Calculated properties

r2SCAN predicts that an ordered alloy with C substituting for 1 of 16 Ge atoms in germanium [Fd3̄m] (cell formula Ge₁₅C, SG F4̄3m, charge 0, shear plane (111), shear direction [112̄], other σ_ij = 0) has an ε_⊥ (normal to the slip plane) at shear strain γ = 21% of 0.4 %, an ε_⊥ (normal to the slip plane) at shear strain γ = 24.5% of 0.4 %, an ε_⊥ (normal to the slip plane) at shear strain γ = 28% of 0.3 %, an ε_⊥ (normal to the slip plane) at shear strain γ = 31.5% of 0.1 % and an ε_⊥ (normal to the slip plane) at shear strain γ = 35% of 0.0 %.
HSE06 predicts that a Si dangling bond (backed by two Si and one Ge, a centre of the Pb family) near the interface of SiO2 on Si0.75Ge0.25(001) strained to Si (0.9 Å into the Si0.75Ge0.25 from interface 1, total charge +1, reaction: Si-H → bare Si + H on a nearby anion) (remark: one path at one site in one model; this method missed its lab check) has a product-state energy relative to the isolated neutral passivated site and a hole at the top of the Si₀.₇₅Ge₀.₂₅ valence band of 1.89 eV.
HSE06 (relaxed in HSE06) predicts that amorphous indium gallium tin oxide (In:Ga:Sn = 4:1:1 in atomic ratio) with interstitial hydrogen (remark: a learned potential made the glass; not checked against measurements; in r2SCAN it would probably ionise first at most sites) has a lowest single-hop barrier, standard deviation over sites (q = -1, H moves among the metals) of 0.40 eV.
PBEsol predicts that the band of the N-C stretch of CH2 bonded to C and N (mixed with the N-C stretch of CH3 bonded to N; 2 modes per cell) at the reacting site after the step O-H* + O-Hf(NEtMe)3* → (O)2Hf(NEtMe)2* + HNEtMe (earlier: Hf(NEtMe)4 binds at O-H and loses NEtMe as HNEtMe) on amorphous SiO₂ with 4.1 OH/nm² (1.5 nm² surface cell) (remark: not checked against measurements; one small patch, and a learned potential made the glass; the product may have lower forms; rough, from few k-points) has an I_IR per cell (in-plane, x + y) of 100 km/mol.